Computed values

- a-InGaZnO4 (cooling rate 3 K/ps), In atom (bonded to 5 O at 2.06 to 2.34 Å), defect-free, melt-quenched sample 5: r²SCAN with semicore states (remark: such values missed their lab check, which had only other elements; a learned potential made the glass) C_Q(¹¹⁵In) 420 MHz
- heavily doped InGaZnO4 (R3m) in which 3.1×10²¹ fluorine atoms per cm³ replace 6.25% of the oxygen atoms, crystal with Ga and Zn in separate layers, periodic array of neutral dopants, site beside 1 Ga and 3 Zn, at the undoped r2SCAN lattice, site symmetry 3m, no spin-orbit coupling: TASK on r²SCAN geometries (remark: not checked against measurements; another form is close in energy, and other methods may prefer it) root-mean-square matrix element for electron scattering by dopants, multiplied by the cell volume, at wavevector transfer 1.12 Å⁻¹ and 2.69 eV from the band edge 33 eV Å³
- amorphous In-Ga-Zn oxide (In:Ga:Zn = 5:1:3), Zn atom (neighbours O at 1.91, 1.97, 2.01 and 2.07 Å; nearest metal Zn at 3.07 Å), defect-free, quenched sample 4: HSE06 ΔSCF on r²SCAN geometries (remark: not checked against measurements; a learned potential made the glass) ΔBE(Zn 2p) relative to the Zn mean in the defect-free film -0.25 eV
- gas-phase ligand exchange ScCp2Cl + AlH3 → ScHCp2 + AlH2Cl: collision-limit rate theory on r²SCAN-D4//ωB97X-D3(BJ) (remark: not checked against measurements; no saddle was found, and the real rate may be far lower; the pair may be trapped as a complex) decadic logarithm of an upper limit on the reaction rate constant in cm³ per molecule per second at 100 °C in the high-pressure limit -16.5, decadic logarithm of an upper limit on the reaction rate constant in cm³ per molecule per second at 200 °C in the high-pressure limit -14.8, decadic logarithm of an upper limit on the reaction rate constant in cm³ per molecule per second at 300 °C in the high-pressure limit -13.7, decadic logarithm of an upper limit on the reaction rate constant in cm³ per molecule per second at 400 °C in the high-pressure limit -12.9
- Mo(NH2)(PF3)* → Mo(NH)(PF3)* + H* on the Mo/N-terminated β-Mo2N(001) surface: rev-vdW-DF2 (remark: this method missed its lab check) activation energy from the adsorbed reactant 1.14 eV
- nonpolar Pbcn phase of HfO2 with 12.5% cation-site Al and 6.25% anion-site F substitution, unstressed, disorder represented by a single Hf28Al4O60F4 quasirandom cell: r²SCAN+rVV10 effective CN of F 2.0, average length of bonds to F 2.066 Å
- reaction AlH2(EtCp)* → AlH2* + (EtCp)* on Al-terminated RuAl(100): RPBE//rev-vdW-DF2 (remark: this method puts whole depositions too far uphill) ΔE_rxn (species adsorbed separately) 0.17 eV
- cubic diindium trioxide, oxygen interstitial neighboring an oxygen interstitial (O_i–O_i), charge +1, spin 1/2, about C1 symmetry, nucleus: In with 5 O at 2.06 to 2.20 Å, 3.02 Å from the atom with the most spin: DD-PBE0 on HSE06 geometries e²Qq/h of ¹¹⁵In 202 MHz, Voronoi atomic spin population ρ 0.002 electrons
- the gas-phase dissociation SiH(NSi2H6)⁻ → Si(NSi2H6) + H⁻: ωB97M-V//ωB97X-D3(BJ) (remark: not checked against measurements) ΔE_diss(0 K) 3.20 eV
- gas-phase dissociative electron attachment e⁻ + SbH2(OEt) → SbH(OEt)⁻ + H: CCSD(T)//ωB97X-D3(BJ) (remark: not checked against measurements) 0 K thermochemical limit for the reaction 1.48 eV
- scission of the Si–N bond in a corner Si(NH2)-NH moiety of the Si4(NH)6 cage, a molecular model of silicon nitride with H substituents at the remaining corners, by aqueous HF2⁻, associative attack at 1 molar etchant, with 3 more water molecules included explicitly: ωB97M-V/SMD//B3LYP-D4 (remark: this method missed its lab check; the change with temperature is unreliable; ωB97M-V's Si-N barriers are far below those from measured etch rates) effective activation Gibbs energy at 80 °C (maximum rise above the lowest preceding minimum, reactants included) 50.0 kJ mol⁻¹, log10 k (Eyring, per bond, k in s⁻¹, 80 °C, 1 M etchant) 5.5
- amorphous indium gallium zinc oxide with an atomic ratio of In:Ga:Zn = 1:3:6, Zn atom (bonded to 4 O; 3.02 Å from the defect) at interstitial H (charge -1; as H on metal; nearest metals Zn at 1.6 Å, Zn at 1.7 Å, Zn at 2.7 Å, Zn at 3.0 Å and Zn at 3.0 Å): LAK on r²SCAN geometries (remark: such values missed their lab check; a learned potential made the glass; usually not the lowest form at this charge; the sign means little, as η is near 1) ⁶⁷Zn quadrupole coupling C_Q (eQV_zz/h) -27.1 MHz
- polar o-Hf0.5Zr0.5O2 with 6.25% of the cations replaced by Y and 1.56% of the O sites left vacant as compensation, (111) film, ε_xx = ε_yy = +1%, single SQS cell (Hf15Zr15Y2O63), lowest unconstrained switching pathway found, 32 f.u. switched: HSE06 on r²SCAN+rVV10 geometries (remark: not checked against measurements) polarization switching barrier 32.2 meV per formula unit
- alpha-quartz SiO2 (space group P3221), B on Si's site next to a vacancy of O, net spin 0 μB at charge +1 and 1 μB at charge 0, in a metastable form at charge +1: HSE06 (remark: such energies were too low in their lab check) vertical PL energy, conduction band electron captured by the defect at q = +1 1.31 eV, E_abs for electron photoemission to the conduction band from q = 0 (vertical) 6.38 eV, photon energy of vertical emission on hole capture at charge 0, if radiative 1.44 eV, E_abs for hole photoemission to the valence band from q = +1 (vertical) 6.51 eV
- the 180° domain wall on (010) in polar orthorhombic (Pca21) ZrO2, with the tetragonal pattern reversed and the polar layers shifted by half a cell, strained across the polar axis by +1.5% along a and 0% along b: r²SCAN+rVV10 (remark: not checked against measurements) domain wall energy 266.4 mJ/m², wall-migration barrier for the entire wall advancing one step, each O staying in its own cation tetrahedron 530.9 mJ/m², polarisation jump ΔP across the wall, oxygen not leaving its cation tetrahedron 101.4 μC/cm2, expansion perpendicular to the domain wall 5 pm
- c-elemental silicon, oxygen interstitial defect neighboring a lattice vacancy (O_i–V_Si), net spin moment: 1 μB for charge +1, 0 μB for charge 0: r²SCAN + one-dimensional multiphonon theory with HSE06 coupling (remark: a lower electronic state was found; one charge would lose its carrier to a band; such values missed their lab check badly, and real capture can be far faster) hole capture cross section by direct multiphonon emission at room temperature for the defect in charge state 0 7.9e-18 cm²
- gas-phase dissociative ionization e⁻ + SnMeI → SnMe⁺ + I + 2 e⁻: PBE0-D3(BJ)//ωB97X-D3(BJ) (remark: not checked against measurements) 0 K thermochemical limit for the reaction 9.63 eV
- IrAl (space group No. 221), freestanding (110) thin film (t = 0.64 nm), 3 atomic planes, ordered array of 7.9 F adatoms per nm² on the upper surface, at 300 K, current flow in the [001] direction: RPBE on rescaled r²SCAN geometries (remark: not checked against measurements) ballistic conductance per width G/W at -0.2 eV relative to the Fermi level 6.65 G₀/nm, ballistic conductance per width G/W at -0.1 eV relative to the Fermi level 7.08 G₀/nm, ballistic conductance per width G/W at +0.1 eV relative to the Fermi level 6.42 G₀/nm, ballistic conductance per width G/W at +0.2 eV relative to the Fermi level 6.22 G₀/nm
- (110) face of rhodium with one antimony atom incorporated substitutionally in its first atomic layer: r²SCAN+rVV10 on rescaled rev-vdW-DF2 geometries (remark: the same calculation in rev-vdW-DF2 missed its lab check on pure metals) ΔE_sub (Sb from SbH3(g) − 3/2 H2(g), Rh to Rh(s)) -4.07 eV, segregation energy ΔE_seg referenced to a like site 5.2 Å beneath the surface (negative values favour this site) -2.19 eV
- Pd16S7 (space group No. 217), DFT-r2SCAN optimised crystal structure: r²SCAN + Boltzmann transport with a constant relaxation time (remark: this method missed its lab check on Hall coefficients for a constant mean free path) ordinary R_H at 295 K (low-field limit, negative if electron-like) 13.2 ×10⁻¹⁰ m³/C
- La-for-Pt substitution in a freestanding 1T-phase PtSe2 monolayer: rev-vdW-DF2 (remark: a lower bound, as the guest's own compounds aren't counted; not checked against measurements) formation energy when neutral (Pt-rich, with La from double-hcp La) -2.65 eV, formation energy when neutral (Se-rich, with La from double-hcp La) -3.53 eV
- pentamolybdenum trisilicide (Mo5Si3) (space group No. 140), molybdenum–silicon divacancy: r²SCAN + transition-state theory with r²SCAN vibrations (remark: this method missed its lab check on diffusion in compounds; a lower path may exist) lg D of the migrating defect in the [001] direction (c axis), D in cm² s⁻¹, 300 °C -18.9
- SiGe (F-43m) with Sb on 6.25% of the Ge sites (1.5×10²¹ cm⁻³), ordered alloy, periodic array of neutral dopants, at the undoped r2SCAN lattice, no spin-orbit coupling: LAK on r²SCAN geometries (remark: the same calculation in HSE06 missed its lab check; the sampled k-points may miss some valleys) m*_opt (undoped host + jellium, same electron concentration) 0.406 m0, bare plasma frequency ω_p of the dopant-free host with equally many electrons in jellium 2.23 eV
- atomic Sc adsorbed on Al/Sc-terminated Al3Sc(111) precovered with 12.1 N per nm², 1.16 nm² cell: rev-vdW-DF2 (remark: this method missed its lab check on clean surfaces; the surface itself rearranges; the layer rearranges into a higher form than its reference, and a lower one may exist; the layer has a lower arrangement that the search missed; may include a further rebuilding of the surface) formation energy relative to Sc(s) -2.08 eV, coverage-induced change in adsorption energy from the clean surface (positive if weaker) -2.51 eV
- the aqueous cleavage of the Si-N bond of Si(NH2)2(OH)-NHSiH3 (a cluster model of silicon nitride) by water (helped by NH4⁺), 3 further explicit waters, etchant at 1 mol/L, associative path: ωB97M-V/SMD//B3LYP-D4 (remark: this method missed its lab check) electronic energy of the reactant complex relative to the isolated reactants -42.8 kJ mol⁻¹, ΔE_el(separated reactants → TS1, Si–O formation + H transfer) -13.9 kJ mol⁻¹, first-intermediate (adduct) electronic energy relative to the free reactants -85.6 kJ mol⁻¹, ΔE(TS2, H transfer) relative to separated reactants -42.3 kJ mol⁻¹, electronic energy of the second intermediate (adduct) relative to the isolated reactants -73.9 kJ mol⁻¹, electronic energy ΔE of the third TS (transfer of H) measured from the isolated reactants -58.4 kJ mol⁻¹
- amorphous In-Ga-Zn oxide (In:Ga:Zn = 2:2:1), O atom (of a hydroxyl; neighbours Zn at 1.99 Å (which has 4 O), In at 2.17 Å (5 O), In at 2.59 Å (6 O); H at 1.010 Å; 1.01 Å from the defect) at interstitial H (charge +1; as a hydroxyl; nearest metals Zn at 2.4 Å, In at 2.6 Å, In at 2.7 Å, Zn at 2.8 Å and Ga at 2.9 Å), 1 eV broadening, energy scale calibrated to ZnO's measured peak: LAK with a full core hole on r²SCAN geometries (remark: such values missed their lab check; a learned potential made the glass) E_onset (O K-edge, σ = 0.25 Mb) 532.74 eV, center of mass of the O K-edge XAS spectrum between 528 and 548 eV 539.43 eV, oxygen K-edge absorption peak energy (1st of 3 peaks) 534.3 eV, O K-edge absorption peak energy (2nd of 3 peaks) 539.3 eV, E_peak (O K-edge absorption, peak 3 of 3) 543.8 eV
- alpha-germanium, bismuth-vacancy complex (V_Ge–Bi_Ge), net spin moment: 2 μB for charge -1, 1 μB for charge -2: r2SCAN (remark: the spin is unsure; depends on the cell's size; such values missed their lab check) reorganization energy in charge state -1, from the optimized geometry of charge state -2 0.02 eV, S (q = -1, from the q = -2 geometry) 4.0, accepting-mode phonon energy ħΩ for charge state -1, along the -1/-2 configuration coordinate 5 meV, reorganization energy in charge state -2, from the optimized geometry of charge state -1 0.03 eV, S (q = -2, from the q = -1 geometry) 4.4, accepting-mode phonon energy ħΩ for charge state -2, along the -1/-2 configuration coordinate 6 meV
- gas-phase dissociation AlBr3(NCMe)⁺ → AlBr2(NCMe) + Br⁺, NCMe: acetonitrile: ωB97M-V//ωB97X-D3(BJ) (remark: not checked against measurements) ΔE_diss(0 K) 7.16 eV
- O(2×1)/Mo(110) with threefold-hollow adsorption at θ_O = 0.5, surface Mo atom (bonded to O and 9 Mo, and to N and 2 F of the adsorbate; 0.9 Å below the adsorbate-free surface's top heavy atom) beside reacted NF3 (split into N (on Mo) and 3 × F (on Mo)), adsorbate coverage of 0.89 per nm²: PBEsol ΔSCF on r²SCAN+rVV10 geometries (remark: its lab check passed, but had no case like this; other products may be lower) Mo 3d5/2 core-level binding energy (CLBE, Fermi-level reference, aligned to one measured peak) 228.59 eV, Mo 3d5/2 binding energy shift relative to the substrate peak 0.69 eV
- amorphous HfO2 film surface carrying 6.7 fluorine atoms per nm², ligand transfer F* + Ga(NMe2)3 → NMe2* + GaF(NMe2)2, which hands NMe2 to a top Hf atom (originally bonded to 5 F and 1 O), 1.19 nm^2 surface supercell: transition-state theory on ωB97M-V//r²SCAN+rVV10 (remark: r2SCAN+rVV10 missed its lab check on barriers; a higher saddle may lie on the way; a lower path may exist; one patch of a glass that a learned potential made; the products lie above the transition state; the surface is metastable, as it has a lower form) log10 of the rate coefficient in s⁻¹ for crossing the activation barrier from the adsorbed state, 150 °C -9.7, log10 of the rate coefficient in s⁻¹ for crossing the activation barrier from the adsorbed state, 250 °C -5.3, log10 of the rate coefficient in s⁻¹ for crossing the activation barrier from the adsorbed state, 350 °C -2.3
- gaseous PtH(SiH3)(PF3)3: ωB97X-D3(BJ) dipole moment 0.55 D
- zircon-type hafnium(IV) silicate, vacancy on the oxygen sublattice neighboring oxygen-site nitrogen (V_O–N_O), charge +2, spin 1/2, about Cs symmetry, nucleus: Hf with 6 O at 2.04 to 2.32 Å and 1 N at 2.20 Å, 2.2 Å from the atom with the most spin: DD-PBE0 on HSE06 geometries Voronoi atomic spin population ρ -0.007 electrons